## atomic Cl adsorbed on amorphous SiO2 with 2.1 OSiMe3 and 2.1 OH per nm², coverage 0.69 per nm², reacted: on 1 Si, CH3 came loose from the slab, and in the surface 1 Si-C bond opened
HSE06-D3//r2SCAN+rVV10 results
remark: not checked against measurements; one small patch, and a learned potential made the glass; the surface is metastable, as it has a lower form; other products may be lower
reactive adsorption energy from the gas (negative if exothermic): -1.20 eV